{"formula": "CaMg2Cu", "sg": "#63", "xc": "DFT-r2SCAN", "hyperbolic bandwidth [eV]": 0.00, "average interband dielectric loss factor ε″ over the 800–2500 nm band": 36}